DFT results

alpha-alumina in R-3c, No. 167, substitutional Ta impurity at the Al site, charge -3, spin 1/2, about C1 symmetry, nucleus: O with 3 Al at 1.80 to 2.10 Å and 1 Ta at 2.15 Å, 2.15 Å from the atom with the most spin by HSE06 (remark: this charge is never the stable one) -> ¹⁷O Fermi contact term -15.6 MHz, axial component of the ¹⁷O hyperfine tensor, (A∥ − A_iso)/2 -6.60 MHz, ¹⁷O quadrupole coupling constant 2.83 MHz, asymmetry parameter η 0.53, ∫(ρ↑ − ρ↓) dV over the atom's Voronoi cell 0.057 electrons, l = 0 projected spin population in the atom's PAW sphere 0.002 electrons